Relaxed structures from a DFT study of the reaction RhCl(CO)2* + O* → RhCl(CO)* + CO2* on Rh(211) precovered with 7.5 O per nm²

They can include metastable forms and reference structures, such as a clean host or a free molecule. Learned potentials proposed many of the starting structures, and made any amorphous part.

A slab (O8Rh72), relaxed in rev-vdW-DF2 with the first 36 atoms held:
80
Lattice="10.4379 0 0 -2.0876 10.227 0 0 0 25" pbc="T T F"
Rh 9.394 0.852 6
Rh 7.307 2.557 6
Rh 5.219 4.261 6
Rh 3.131 5.966 6
Rh 1.044 7.67 6
Rh -1.044 9.375 6
Rh 3.479 0 6.778
Rh 1.392 1.704 6.778
Rh -0.696 3.409 6.778
Rh 7.654 5.114 6.778
Rh 5.567 6.818 6.778
Rh 3.479 8.523 6.778
Rh 5.915 0.852 7.556
Rh 3.827 2.557 7.556
Rh 1.74 4.261 7.556
Rh -0.348 5.966 7.556
Rh 8.002 7.67 7.556
Rh 5.915 9.375 7.556
Rh 0 0 8.334
Rh 8.35 1.704 8.334
Rh 6.263 3.409 8.334
Rh 4.175 5.114 8.334
Rh 2.088 6.818 8.334
Rh 0 8.523 8.334
Rh 2.436 0.852 9.112
Rh 0.348 2.557 9.112
Rh 8.698 4.261 9.112
Rh 6.611 5.966 9.112
Rh 4.523 7.67 9.112
Rh 2.436 9.375 9.112
Rh 6.959 0 9.89
Rh 4.871 1.704 9.89
Rh 2.783 3.409 9.89
Rh 0.696 5.114 9.89
Rh -1.392 6.818 9.89
Rh 6.959 8.523 9.89
Rh 9.391 0.844 10.639
Rh 7.297 2.553 10.65
Rh 5.218 4.257 10.633
Rh 3.13 5.964 10.629
Rh 1.038 7.667 10.65
Rh -1.048 9.365 10.65
Rh 9.736 3.405 11.395
Rh 7.647 5.093 11.449
Rh 5.564 6.814 11.4
Rh 3.464 8.521 11.415
Rh 1.394 10.223 11.4
Rh 1.38 1.691 11.466
Rh 5.911 0.838 12.192
Rh 3.827 2.555 12.169
Rh 1.744 4.269 12.161
Rh -0.341 5.959 12.168
Rh 7.99 7.675 12.177
Rh 5.916 9.375 12.198
Rh 8.303 1.682 12.992
Rh 6.214 3.398 13.007
Rh 4.174 5.117 13.025
Rh 2.105 6.779 13.008
Rh -2.083 10.203 12.973
Rh -0.043 8.456 13.052
Rh 6.528 5.909 13.735
Rh 4.477 7.622 13.67
Rh 2.4 0.82 13.842
Rh 0.379 2.532 13.842
Rh 8.647 4.249 13.846
Rh 2.421 9.28 13.815
Rh 4.949 1.767 14.523
Rh 2.881 3.523 14.496
Rh 0.766 5.223 14.521
Rh 9.01 6.827 14.515
O 9.005 2.478 14.623
Rh 6.977 8.543 14.619
Rh 4.942 10.217 14.636
O 0.616 9.273 14.697
O 5.314 0.024 15.429
O 3.222 1.827 15.428
O 1.169 3.544 15.446
O 7.179 6.794 15.381
O -0.962 5.21 15.471
O 6.63 10.17 15.453
